| formula | symmetry | system | experiment | method | remark | surface energy [J/m²] |
|---|---|---|---|---|---|---|
| Fe(111) | Im3̄m | 12.7 Å thin film | Fe (bcc, Im-3m): mean surface energy = 2.1 J/m² | PBEsol | doubtful: it includes the strain energy of another functional's geometry | 3.67 |
| rutile GeO₂(001) | P4₂/mnm | 5.8 Å thin film | - | PBE | - | 0.93 |
| tetragonal TlInSe₂(101) | - | 10.4 Å thin film | - | r2SCAN | doubtful: it includes the strain energy of another functional's geometry | 0.47 |
| rocksalt HfN(001) | - | 6.8 Å thin film | - | LDA | - | 1.88 |
| CdO | Fm-3m | (001) surface, 14.1 Å film | CdO (Fm-3m): mean surface energy = 0.5 J/m² (rough surface enthalpy from heat of dissolution of powder, heat of solution calorimetry) | LDA | - | 0.85 |
| beta-SbO₂(001) | C2/c | 9.2 Å thin film | - | PW91 | doubtful: it includes the strain energy of another functional's geometry | 1.28 |
| ZrTiO₄(010) | Pc | 9.9 Å thin film | - | SevenNet-0 (machine-learned potential) | - | 0.68 |
| Pd₂HgCoO₄(100) | C2/m | 5.9 Å thin film | - | LDA | - | 1.81 |
| beta-Si₃N₄(0001) | - | 4.4 Å thin film | Si3N4 (phase not stated): mean surface energy = 1.8 J/m² (powder, clean, not oxidised) | PET-MAD-S 1.6+D3(BJ) (machine-learned potential) | - | 3.34 |
| Mg₅ZnO₆(100) | C2/m | 19.0 Å thin film | - | rigid-ion Morse (force field) | - | 1.10 |
| InSb(110) | - | 6.9 Å thin film | - | PET-OMat-S (machine-learned potential) | - | 0.36 |
| wurtzite MgO(101̄0) | - | 14.3 Å thin film | MgO (phase not stated): surface energy = 1.2 J/m² (single crystal, 77 K, approximate mean effective surface energy to initiate cleavage, pre-cracked and tested at -196 C, double-cantilever beam cleavage) | rigid-ion Morse (force field) | - | 1.22 |
| NiIn4 | Ccce | (110) surface, 5.4 Å film | - | PET-OMat-S (machine-learned potential) | - | 0.40 |
| TiNiSi₂(001) | Pmmn | 9.7 Å thin film | - | PBEsol | - | 1.38 |
| antifluorite K₂PtCl₆(111) | - | 11.5 Å thin film | - | PBE | - | 0.06 |
| CoAg(112̄0) | P6̄m2 | 7.9 Å thin film | - | LDA | - | 1.33 |
| Ag₂PdO₂(010) | Immm | 11.4 Å thin film | - | MACE-MPA-0 (machine-learned potential) | - | 0.69 |
| C40 NbSi₂(0001) | - | 8.8 Å thin film | - | PBEsol | - | 2.50 |
| CsI3 | Pnma | (001) surface, 10.1 Å film | - | r2SCAN | - | 0.09 |
| In₂AlAs₃(112̄0) | P3m1 | 4.3 Å thin film | - | revPBE | doubtful: it includes the strain energy of another functional's geometry | 0.32 |
| RuPt | P-6m2 | (11-20) surface, 5.5 Å film | - | PET-OMat-S (machine-learned potential) | - | 2.29 |
| Ti3CrN4 | C2/m | (010) surface, 4.4 Å film | - | optB88-vdW | doubtful: it includes the strain energy of another functional's geometry | 3.05 |
| AlSb(110) | - | 15.2 Å thin film | - | PBE | doubtful: it includes the strain energy of another functional's geometry | 0.59 |
| NiZnSn₂(101̄0) | P3̄m1 | 3.6 Å thin film | - | PET-OMat-S (machine-learned potential) | - | 0.69 |